Simulation summary

According to r2SCAN, SiO$_{2}$ (P3$_{1}$21, No. 152) (α-quartz type, equibiaxial tensile strain in the (11$\bar{2}$0) plane, relaxed along the plane normal) has an out-of-plane strain at 16% biaxial strain of -10.3 %, an out-of-plane strain at 18% biaxial strain of -12.3 %, an out-of-plane strain at 20% biaxial strain of -14.3 %, an out-of-plane strain at 22% biaxial strain of -16.3 % and an out-of-plane strain at 24% biaxial strain of -18.2 %.
At the r2SCAN level, ZnO (P6$_{3}$mc, No. 186) (WZ, (11$\bar{2}$0)[0001] shear loading, other σ$_{ij}$ = 0) shows a normal strain ε$_{n}$ across the shear plane at γ = 21% of -3.1 % and a normal strain ε$_{n}$ across the shear plane at γ = 24.5% of -4.5 %.
At the r2SCAN level, InP (F-43m) (in shear on (001) along [100], other stresses relaxed) shows a normal strain ε$_{n}$ across the shear plane at γ = 1.4% of 0.0 %, a normal strain ε$_{n}$ across the shear plane at γ = 3.5% of 0.1 %, a normal strain ε$_{n}$ across the shear plane at γ = 7% of 0.4 %, a normal strain ε$_{n}$ across the shear plane at γ = 10.5% of 1.0 %, a normal strain ε$_{n}$ across the shear plane at γ = 14% of 1.8 % and a normal strain ε$_{n}$ across the shear plane at γ = 17.5% of 2.8 %.
At the r2SCAN level, MoSi$_{2}$ (I4/mmm, No. 139) (C11b-type structure, fully relaxed shear deformation in the (110)[1$\bar{1}$1] system) shows a normal strain ε$_{n}$ across the shear plane at γ = 21% of 3.0 %, a normal strain ε$_{n}$ across the shear plane at γ = 24.5% of 3.8 %, a normal strain ε$_{n}$ across the shear plane at γ = 28% of 4.8 % and a normal strain ε$_{n}$ across the shear plane at γ = 31.5% of 5.7 %.